Calculated properties

formula & case & theory & remark & result \\
\hline
amorphous In-Ga-Zn-O (In:Ga:Zn = 2:1:3) & O atom (bonded to 1 In, 1 Ga and 2 Zn; 2.99 Å from the defect) at interstitial H (charge -1; as H on metal; nearest metals Zn at 1.6 Å, Zn at 1.9 Å, Zn at 2.8 Å, Zn at 3.0 Å and In at 3.1 Å) & r2SCAN & such values missed their lab check; a learned potential made the glass; the structure isn't a minimum in HSE06; usually not the lowest form at this charge & nuclear quadrupole coupling constant C_Q of ¹⁷O -3.70 MHz; asymmetry parameter η of the electric field gradient tensor 0.79 \\
zinc-blende Si0.5Ge0.5 & C_i diffusion, an ordered alloy, path: the lowest for long-range travel, charge 0 & r2SCAN & not checked against measurements & Em(ΔV/V0 = -1.5%, hydrostatic strain) 0.871 eV; Em(ΔV/V0 = +1.5%, hydrostatic strain) 0.918 eV; activation energy for migration in the most favorable orientation, (001) biaxial strain of -2% 1.005 eV; activation energy for migration in the most favorable orientation, (001) biaxial strain of +2% 0.931 eV; migration energy at -1% strain under uniaxial stress along [110], most favorable orientation 0.930 eV; migration energy at +1% strain under uniaxial stress along [110], most favorable orientation 0.878 eV \\
N adsorbed on clean Ir(111), coverage 11.8 nm⁻² & reaction NH3(g) → N(surface) + 3/2 H2(g), surface area of 0.76 nm² per cell & RPBE//r2SCAN+rVV10 & r2SCAN+rVV10 missed its lab check & mean energy change of the reaction on going from zero to this coverage 1.75 eV \\
wurtzite AlN co-doped with Ga (16.7% of cation sites) and La (16.7% of cation sites) & relaxed lattice parameters and positions (zero stress), one Al32Ga8La8N48 SQS, no configurational averaging & r2SCAN+rVV10 & - & mean Born effective charge of nitrogen at right angles to the c axis -2.83 e; mean transverse (Born) effective charge Z*T of N for displacement and polarization along c -2.93 e \\
free pair of neutral niobium and ruthenium atoms & head-on impact, CM-frame energies, lowest electronic state obtained & scalar-relativistic Hartree-Fock & not checked against measurements & internuclear separation at closest approach for E = 3000 eV 0.4786 Å \\
elementary step CH3C(CH3)O* + * → CH3C(CH2)O* + H* on Cu(111) & - & rev-vdW-DF2 & - & carbon-hydrogen distance in the activated complex (bond being broken) 1.75 Å; absolute value of the transition-state imaginary frequency, frozen slab 863 cm⁻¹; transition-state net Bader charge of the adsorbate -0.50 e; ZPE difference between transition state and initial state -0.20 eV \\
amorphous In-Ga-Zn-O (In:Ga:Zn = 1:4:1) & In atom (neighbours O at 2.01, 2.04, 2.16, 2.17 and 2.38 Å; nearest metal Ga at 3.00 Å; 2.17 Å from the defect) at an O vacancy (charge +1; the missing O was bonded to 1 In and 2 Ga; nearest metals Ga at 1.8 Å, Ga at 1.9 Å, In at 2.2 Å, Ga at 3.0 Å and Ga at 3.2 Å) & HSE06 on r2SCAN geometries & not checked against measurements; a learned potential made the glass; this method's Ga and In couplings were 30 to 70% too small in two measured radicals; the isotropic part lacks core polarization; this form is never the stable one in HSE06 & ¹¹⁵In Fermi contact hyperfine coupling 162 MHz; ¹¹⁵In A-tensor principal value (smallest by absolute value) 153 MHz; principal ¹¹⁵In hyperfine coupling constant of intermediate magnitude 153 MHz; principal hyperfine parameter Aii of ¹¹⁵In (largest in magnitude) 181 MHz \\
isolated Mo adatom on Re(0001) & - & r2SCAN+rVV10 & this method missed its lab check on barriers & lowest hopping diffusion barrier 0.308 eV \\
Rh(cyclo[CCHCHCHCH])(C2H4)2 on Rh(211) & - & RPBE//rev-vdW-DF2 & the same calculation in rev-vdW-DF2 missed its lab check & formation energy w.r.t. Rh(s) + CH4(g) + H2(g) 10.09 eV \\
a-InGaZnO4 obtained at a quenching rate of 270 K ps⁻¹ & O atom (bonded to 2 Ga and 1 Zn; 2.85 Å from the defect) at interstitial H (charge +1; as a hydroxyl; nearest metals Ga at 2.4 Å, Zn at 2.6 Å, Ga at 2.6 Å, In at 2.7 Å and In at 2.7 Å) & r2SCAN & not checked against measurements; a learned potential made the glass; without the cell's charged background, about 0.2 eV higher per unit of positive charge; with the core hole its sign may differ & initial-state O 1s core-level shift (CLS) from the mean O binding energy in the defect-free film -0.19 eV; initial-state O 1s core-level binding energy shift relative to the same atom in the defect-free structure 0.38 eV \\
gaseous Ir(C5Me5)(cod) & name: (1,5-cyclooctadiene)(pentamethylcyclopentadienyl)iridium & ωB97M-V without VV10//ωB97X-D3(BJ) & not checked against measurements & rotationally averaged electronic polarisability in the static limit 34.7 Å3 \\
normal-density amorphous SiO2 generated by bond switching & reaction Si-O + NH3 → Si-NH2 + H-O of one molecule with one Si-O bond, for cleavage of one 1.63 Å bond selected for a low transition-state energy, where the attacked Si has 4 O neighbors and the departing O has 2 Si neighbors, with an Si–O–Si angle of 133° & transition-state theory on r2SCAN+rVV10 & not checked against measurements; the glass is a bond-switching model; other bonds change too; includes the molecule's move from another atom, where it may react more easily; no tunnelling or back reaction & log10 of the pre-exponential factor in s⁻¹ at 25 °C, including the zero-point contribution 14.0; decadic logarithm of the rate coefficient in s⁻¹ for a molecule in the site neighbouring the bond at 400 °C 4.9; log10 of the pre-exponential factor in s⁻¹ at 400 °C, including the zero-point contribution 13.2; decadic logarithm of the rate coefficient in s⁻¹ for a molecule in the site neighbouring the bond at 900 °C 8.2; log10 of the pre-exponential factor in s⁻¹ at 900 °C, including the zero-point contribution 12.9 \\